Calculated properties

| compound | system | functional | remark | result |
|---|---|---|---|---|
| bare Ru(0001) surface | reaction HfCl4 → HfCl3* + Cl* at a full inhibitor layer of 1-hexyne (bound by BuCCH → C6H9* + ½ H2; 6.3 per nm²), less one molecule per cell,, surface cell area 1.57 nm², p = 10 Pa | transition-state theory on rev-vdW-DF2//r2SCAN+rVV10 | not checked against measurements; from a constrained structure, not a true saddle; the top may be a constrained point on the way into the layer; with estimated vibrations | Arrhenius Ea of the reaction from the adsorbed state at 250 °C 1.34 eV; decadic logarithm of the rate coefficient in s⁻¹ for reaction out of the adsorbed state at 250 °C -1.0; log10 of the reverse rate constant in s⁻¹ at 250 °C 12.8; log10 of the forward rate per site in s⁻¹ at 250 °C, ignoring the reverse reaction -11.3 |
| pristine amorphous HfO2 | reaction Hf(NMe2)4 → Hf(NMe2)3* + NMe2* (Hf(NMe2)4 = tetrakis(dimethylamido)hafnium), surface cell area 1.19 nm², p = 10 Pa | transition-state theory on optB88-vdW//r2SCAN+rVV10 | r2SCAN+rVV10 missed its lab check on sticking probabilities; one patch of a glass that a learned potential made; other bonds change too; the adsorbed molecule has a nearly broken bond | Arrhenius Ea of the reaction from the adsorbed state at 250 °C 0.33 eV; decadic logarithm of the rate coefficient in s⁻¹ for reaction out of the adsorbed state at 250 °C 10.2 |
| amorphous Si3N4, surface groups: 4.3 NH2/nm² + 4.3 NH/nm² | reaction [C7H5O2]* + HfCl4 → Cl* + [C7H5O2]HfCl3 at a full inhibitor layer of benzoic acid (bound by PhCOOH + NH2* → C7H5O2* + NH3; 4.3 per nm²), surface cell area 1.16 nm², p = 10 Pa | transition-state theory on optB88-vdW//r2SCAN+rVV10 | not checked against measurements; a higher saddle may lie on the way; its edge-sharing tetrahedra may be unusually reactive; one patch of a glass that a learned potential made; the slab has a lower form; with estimated vibrations | Arrhenius Ea of the reaction from the adsorbed state at 250 °C 2.89 eV; decadic logarithm of the rate coefficient in s⁻¹ for reaction out of the adsorbed state at 250 °C -17.1; log10 of the reverse rate constant in s⁻¹ at 250 °C -4.4; log10 of the reactive sticking coefficient at 250 °C -29.5 |
| methylated amorphous SiO2 with 2.8 × 10¹⁴ Si-CH3/cm² and 1.4 × 10¹⁴ OH/cm² (SiOCH model) | reaction O-H* + SiHCl3 → O-SiHCl2* + HCl, surface cell area 1.45 nm², p = 10 Pa | transition-state theory on HSE06-D3(BJ)//r2SCAN+rVV10 | r2SCAN+rVV10 missed its lab check on sticking probabilities; a higher saddle may lie on the way; one patch of a glass that a learned potential made; the slab may have a lower form | Arrhenius Ea of the reaction from the adsorbed state at 250 °C 0.91 eV; decadic logarithm of the rate coefficient in s⁻¹ for reaction out of the adsorbed state at 250 °C 2.4; log10 of the reverse rate constant in s⁻¹ at 250 °C -0.1; log10 of the reactive sticking coefficient at 250 °C -8.5 |